Relaxed structures from a DFT study of C on O's site next to Zr on Si's site in SiO2 (P3221)

They can include metastable forms and reference structures, such as a clean host or a free molecule. Learned potentials proposed many of the starting structures, and made any amorphous part.

A periodic cell (CO95Si47Zr, charge +2), relaxed in HSE06:
144
Lattice="-12.4556 4.3147 0 -2.4911 -12.9442 0 7.4733 4.3147 10.9336" pbc="T T T"
Si -6.199 -2.128 0.016
Si -11.124 -1.996 0.004
Si -8.707 2.17 0.019
Si -3.48 -6.324 0.242
O -12.229 2.882 0.553
O -4.769 -10.447 0.672
O -12.198 -6.171 0.669
O -7.207 -6.091 0.697
O -4.81 -1.766 0.791
O -9.76 -1.674 0.787
O -7.327 2.503 0.773
O -4.785 1.794 1.027
O -2.265 -11.091 1.121
O -9.695 -6.921 1.075
O -12.168 -2.658 1.069
O -7.289 -2.537 1.119
O -2.205 -2.363 1.143
O -9.871 1.75 1.068
O -4.682 -6.8 1.194
O -2.171 -5.973 1.286
Si -11.289 2.172 1.679
Si -3.704 -10.884 1.798
Si -11.132 -6.684 1.765
Si -6.134 -6.477 1.828
Si -3.688 -2.054 1.842
Si -6.168 2.064 1.801
Si -8.687 -2.23 1.858
Si -0.973 -6.891 2.023
O 0.245 -3.413 2.135
O -11.682 -8.039 2.439
O -1.585 -8.271 2.51
O -9.231 -3.593 2.518
O -6.619 0.68 2.489
O -1.664 0.688 2.522
O -6.639 -7.755 2.648
O -3.827 -3.515 2.638
O -5.922 -5.19 2.805
Zr -1.507 -3.764 2.836
O -10.956 -5.559 2.91
O 1.375 -1.171 2.939
O -5.924 3.215 2.899
O -3.645 -9.764 2.967
O -8.48 -1.123 3.007
O -3.51 -1.008 3.021
C -0.485 -5.689 3.446
Si -10.021 -4.466 3.609
Si -7.535 0.027 3.634
Si -10.117 4.266 3.596
Si -2.614 -8.77 3.68
Si -7.573 -8.594 3.662
Si -4.98 -4.235 3.663
Si -2.601 0.152 3.716
O -3.386 -7.489 4.278
O -8.477 1.129 4.321
O 1.388 1.057 4.281
O -3.603 1.247 4.304
O -8.639 -7.633 4.386
O 0.298 -5.583 4.428
O -5.851 -3.112 4.38
O -11.031 -3.535 4.463
O -1.297 -2.926 4.491
O -8.985 -5.081 4.664
O -4.013 -5.025 4.676
O -6.543 -0.606 4.733
O -9.172 3.625 4.728
O -4.111 3.738 4.796
O -1.745 -9.427 4.853
O -1.708 -0.437 4.925
Si -3.614 -6.403 5.449
Si -8.662 2.276 5.437
Si 1.214 -6.65 5.468
Si -8.642 -6.437 5.46
Si -6.151 -1.958 5.494
Si 1.275 2.125 5.481
Si -3.679 2.353 5.484
Si -1.241 -1.793 5.67
O -7.186 -6.233 6.107
O -9.904 -1.678 6.064
O -2.226 -6.084 6.194
O 2.713 2.348 6.156
O -2.23 2.501 6.168
O -7.273 2.584 6.191
O -4.808 -1.711 6.332
O 0.224 -1.639 6.312
O -4.71 -6.88 6.512
O 2.693 -2.55 6.497
O -7.375 -2.385 6.455
O 0.183 -6.931 6.637
O 0.23 1.65 6.608
O -4.754 1.912 6.595
O -7.207 6.186 6.627
O -2.279 -2.294 6.781
Si -6.129 -6.629 7.247
Si -8.766 -2.064 7.204
Si 1.352 -2.234 7.32
Si -1.197 1.964 7.286
Si 3.803 2.066 7.303
Si -6.182 2.154 7.295
Si -1.225 -6.583 7.361
Si -3.739 -2.172 7.446
O 3.216 -7.748 7.914
O 0.818 -3.621 7.943
O -1.771 -7.932 8.02
O -4.166 -3.599 8.044
O -1.707 0.589 7.958
O -6.626 0.784 8.007
O -4.093 4.99 8.044
O 3.447 0.744 8.153
O -6.02 -5.428 8.306
O 3.864 -5.199 8.308
O 3.841 3.35 8.282
O -1.024 -5.421 8.448
O -1.059 3.106 8.418
O -6.074 3.313 8.421
O 1.705 -1.205 8.519
O -3.665 -1.067 8.612
Si 2.263 -8.482 8.989
Si -5.095 -4.381 9.103
Si -0.105 -4.262 9.1
Si -7.512 0.038 9.117
Si -0.146 4.224 9.125
Si -5.103 4.373 9.137
Si 2.574 -0.058 9.241
Si -2.614 0.018 9.166
O 1.336 -7.387 9.699
O -1.033 -3.118 9.741
O -3.451 1.246 9.775
O -6.013 5.534 9.824
O -6.068 -3.376 9.888
O -1.078 5.255 9.924
O 1.549 0.946 9.975
O 4.295 -3.171 10.115
O -6.578 -0.848 10.065
O 5.638 3.738 10.141
O -4.146 -5.135 10.155
O 0.867 3.506 10.152
O 0.824 -4.886 10.266
O -1.681 -0.637 10.308
O -4.274 3.668 10.331
O 3.584 -0.663 10.381
Si 6.302 2.466 10.82
Si 1.269 -6.302 10.891
Si -6.153 -2.14 10.912
Si -1.167 -2.036 10.927
